Simulation summary

Fe<sub>3</sub>Si [Fm-3m], -1.5% [111] uniaxial strain | DFT-HSE06 | net moment: 2.02 μB per atom [observed: unstrained Fe3Si (DO3, Fm-3m): saturation moment per atom 1.2 μB (extrapolated to 0 K)]
BaMn<sub>2</sub>NP [Cmcm] | DFT-r2SCAN (remark: not the ground state; doubtful: it relaxed to a cell whose proportions differ from the given one's by over 8%) | net moment: 1.93 μB per atom